First-principles data

crystal & space group & method & electric field gradient (EFG) Vzz at mercury nuclei [×10²¹ V/m²] & (Vxx − Vyy)/Vzz at the Hg site & size of the Hg NMR quadrupolar coupling CQ [MHz] & highest pure quadrupole resonance frequency of mercury [MHz] \\
\hline
Cs₃Hg₂CdBr₉ & P3̄m1 & r2SCAN+rVV10 & -0.24 & 0.00 & 2.23 & 1.12 \\